| Formula | Symmetry | Case | measured | Theory | Remark | Result |
|---|---|---|---|---|---|---|
| MgCu2SnSe4 | I-42m | - | - | revPBE0 | doubtful | calculated largest spacing between adjacent energy levels near the Fermi level 1.611 eV |
| KHgC2N2I | Cmcm | - | - | DFT-HSE06 | - | calculated largest spacing between adjacent energy levels near the Fermi level 3.598 eV; calculated gap between the highest occupied and lowest unoccupied levels 3.598 eV |
| hexagonal lanthanum silver tin sulfide La3AgSnS7 | P63, no. 173 | - | - | DD-PBE0 | - | calculated largest spacing between adjacent energy levels near the Fermi level 3.013 eV; calculated gap between the highest occupied and lowest unoccupied levels 3.013 eV |
| ilmenite-type LiNbO3 | R-3 | - | LiNbO3 (R3c): optical gap 3.68 eV (direct, stoichiometric composition) | evGW0@r²SCAN | - | calculated largest spacing between adjacent energy levels near the Fermi level 6.316 eV; calculated gap between the highest occupied and lowest unoccupied levels 6.316 eV |
| rhombohedral Zn7S2Te5 | R3m, no. 160 | neutral sulfur vacancy (site 2 of 2), 42-atom supercell | - | DFT-HSE06 | - | calculated largest spacing between adjacent energy levels near the Fermi level 1.142 eV; calculated gap between the highest occupied and lowest unoccupied levels 1.142 eV |
| rhombohedral Zn4Cd2S5Se | R3m, no. 160 | indium substituting for zinc (site 1 of 4), substituted fraction x = 1/16 | - | r²SCAN-L | - | calculated largest spacing between adjacent energy levels near the Fermi level 0.748 eV; calculated gap between the highest occupied and lowest unoccupied levels 0.000 eV |
| monoclinic barium zinc oxide Ba2ZnO3 | C2/c, no. 15 | sulfur substituting for oxygen (site 3 of 4), substituted fraction x = 1/12 | - | MGGAC | - | calculated largest spacing between adjacent energy levels near the Fermi level 3.714 eV; calculated gap between the highest occupied and lowest unoccupied levels 3.714 eV |
| Al2PSb | Cm | As substituting for Sb (site 1 of 3), 5.56% As | - | HSE12s | - | calculated largest spacing between adjacent energy levels near the Fermi level 1.361 eV; calculated gap between the highest occupied and lowest unoccupied levels 1.361 eV |
| tetragonal magnesium zinc oxide Mg5ZnO6 | P-4m2, no. 115 | phosphorus substituting for oxygen (site 1 of 3), substituted fraction x = 1/12 | - | DFT-PBEsol | doubtful | calculated largest spacing between adjacent energy levels near the Fermi level 0.991 eV |
| rhombohedral BiSrBaSbO6 | R3, no. 146 | lanthanum substituting for barium, substituted fraction x = 1/4 | - | DFT-PBEsol | - | calculated largest spacing between adjacent energy levels near the Fermi level 1.902 eV; calculated gap between the highest occupied and lowest unoccupied levels 0.000 eV |
| wurtsalt ZnZrN2 | P3m1 | Ge substituting for N (6-fold site), 1 in 18 | - | evGW@r²SCAN | doubtful | calculated largest spacing between adjacent energy levels near the Fermi level 0.977 eV |
| triclinic SbBrCl3 | P1, no. 1 | iodine substituting for bromine (site 1 of 2), substituted fraction x = 1/6 | - | DFT-r2SCAN | - | calculated largest spacing between adjacent energy levels near the Fermi level 1.953 eV; calculated gap between the highest occupied and lowest unoccupied levels 1.339 eV |
| monoclinic ordered Ga0.5Al0.5P0.875As0.125 | Cm, no. 8 | carbon substituting for phosphorus (site 6 of 7), substituted fraction x = 1/21 | - | DFT-HSE06 | - | calculated largest spacing between adjacent energy levels near the Fermi level 2.070 eV; calculated gap between the highest occupied and lowest unoccupied levels 0.000 eV |
| monoclinic indium gallium aluminum antimonide InGa4AlSb6 | Cm, no. 8 | - | - | DFT-HSE06 | - | calculated largest spacing between adjacent energy levels near the Fermi level 0.857 eV; calculated gap between the highest occupied and lowest unoccupied levels 0.857 eV |
| monoclinic Co2AsO4Cl | P21/m, no. 11 | - | - | HISS | - | calculated largest spacing between adjacent energy levels near the Fermi level 5.465 eV; calculated gap between the highest occupied and lowest unoccupied levels 5.465 eV; maximum site-projected spin moment 2.699 μ_B |
| hafnium tin sulfide Hf2SnS6 | - | neutral sulfur vacancy in a sheet, 36-atom supercell | - | DFT-HSE06 | - | calculated largest spacing between adjacent energy levels near the Fermi level 1.510 eV; calculated gap between the highest occupied and lowest unoccupied levels 1.510 eV |